Formula & Symmetry & Theory & Result \\
\hline
Ba$_{2}$GeSbSe$_{5}$ & No. 36 & r2SCAN+rVV10 & states at the Fermi level per eV per atom of its element (Ba 5d) 0.022; states at the Fermi level per eV per atom of its element (Ge 4s) 0.098; states at the Fermi level per eV per atom of its element (Ge 4p) 0.058; states at the Fermi level per eV per atom of its element (Sb 5s) 0.005; states at the Fermi level per eV per atom of its element (Sb 5p) 0.15; states at the Fermi level per eV per atom of its element (Se 4p) 0.051 \\
ZrSc$_{2}$P$_{3}$ & No. 62 & DFT (r2SCAN) & states at the Fermi level per eV per atom of its element (Sc 3d) 0.25; states at the Fermi level per eV per atom of its element (Zr 4d) 0.52; states at the Fermi level per eV per atom of its element (P 3p) 0.086 \\
AlNi$_{2}$Si & No. 4 & DFT (r2SCAN) & states at the Fermi level per eV per atom of its element (Ni 3d) 0.38; states at the Fermi level per eV per atom of its element (Al 3p) 0.25; states at the Fermi level per eV per atom of its element (Si 3p) 0.25 \\
Al$_{3}$Cu$_{2}$FeZrSc$_{2}$ & No. 38 & DFT (r2SCAN) & states at the Fermi level per eV per atom of its element (Sc 3d) 0.85; states at the Fermi level per eV per atom of its element (Zr 4d) 1.09; states at the Fermi level per eV per atom of its element (Fe 3d) 1.02; states at the Fermi level per eV per atom of its element (Cu 3d) 0.099; states at the Fermi level per eV per atom of its element (Al 3p) 0.36 \\
Pd$_{2}$Y$_{5}$As & No. 140 & DFT (r2SCAN) & states at the Fermi level per eV per atom of its element (Y 4d) 0.65; states at the Fermi level per eV per atom of its element (Pd 4d) 0.095; states at the Fermi level per eV per atom of its element (As 4s) 0.022; states at the Fermi level per eV per atom of its element (As 4p) 0.061 \\
Bi$_{2}$IrMg$_{8}$ & No. 12 & DFT (r2SCAN) & states at the Fermi level per eV per atom of its element (Ir 5d) 0.21; states at the Fermi level per eV per atom of its element (Bi 6s) 0.019; states at the Fermi level per eV per atom of its element (Bi 6p) 0.32 \\
Rh$_{5}$ScCa$_{2}$Ge$_{2}$ & No. 127 & DFT (r2SCAN) & states at the Fermi level per eV per atom of its element (Ca 3d) 0.16; states at the Fermi level per eV per atom of its element (Sc 3d) 0.29; states at the Fermi level per eV per atom of its element (Rh 4d) 0.31; states at the Fermi level per eV per atom of its element (Ge 4s) 0.040; states at the Fermi level per eV per atom of its element (Ge 4p) 0.26 \\
Sn$_{8}$RhLa$_{4}$ & No. 25 & DFT (r2SCAN) & states at the Fermi level per eV per atom of its element (La 5d) 0.59; states at the Fermi level per eV per atom of its element (La 4f) 0.075; states at the Fermi level per eV per atom of its element (Rh 4d) 0.59; states at the Fermi level per eV per atom of its element (Sn 5s) 0.028; states at the Fermi level per eV per atom of its element (Sn 5p) 0.37 \\